hexagonal Ra₃Al₅ in #194
functional: r²SCAN
ΔHf: -0.19 eV atom⁻¹

rhombohedral BaHf(BO₃)₂ in #167
functional: r²SCAN+rVV10
mass density: 5.61 g cm⁻³
decomposition energy (negative if stable): -15 meV per atom
cohesive energy Ec: 7.11 eV atom⁻¹

TaW4 in I4/m
functional: r²SCAN
magnetic moment: 0.00 Bohr magnetons per atom

tetragonal HfTaN₂ in #123
functional: r²SCAN+rVV10
ΔHf: -1.51 eV atom⁻¹

trigonal PdAuIn₂ in #164
functional: r²SCAN+rVV10
cell volume per atom: 20.9 Å3/atom

orthorhombic Ca₂Au₂Bi in #65
functional: r²SCAN+rVV10
magnetic moment: 0.00 Bohr magnetons per atom

tetragonal BaMg₄Ge₃ in #123
functional: r²SCAN+rVV10
magnetic moment: 0.00 Bohr magnetons per atom

Mg2Ti3O8 in P63mc, interstitial Zn
functional: the study of a defect (r²SCAN, against HSE06's band edges, with one trapped carrier's self-interaction removed)
defect formation energy at mid-gap under the most favorable growth conditions: -2.04 eV
midgap interstitial formation energy E_form relative to the elemental phase: -2.04 eV

orthorhombic bismuth indate in #33
functional: r²SCAN (on a learned potential's structures, which DFT didn't relax again where its forces were small, with any size correction from that potential's own relaxations)
O vacancy migration barrier along the lowest-energy path: 0.52 eV

CuAu-ordered In₀.₅Ga₀.₅P, Cu-for-Ga substitution
functional: r²SCAN, against HSE06's band edges
depth of the deepest CTL from the closest band edge: 0.83 eV

Sc3GaN2 in P63/mmc
functional: r²SCAN+rVV10
bulk modulus K: 141 GPa

cubic NdNiSb(310) slab in #216, spin-unpolarized
functional: r²SCAN
surface formation energy: 1.24 J m⁻²

hexagonal SrGaSn(101̄2) slab in #194
functional: r²SCAN
WF: 3.68 eV

paraelectric lithium niobate(011̄5) slab
functional: r²SCAN+rVV10
remark: perhaps lowered by a distortion
surface formation energy: 1.19 J m⁻²

ErAl2Ge2 in P-3m1
functional: r²SCAN
ΔHf: -0.47 eV atom⁻¹

orthorhombic Bi₁₆Mg₇InO₄₈ in #69
functional: r²SCANh
theoretical VBM–CBM gap: 0.00 eV